r2SCAN run on Y6Ag5Au intermetallic (Cmmm) finished: states at the Fermi level = 0.59 per eV per atom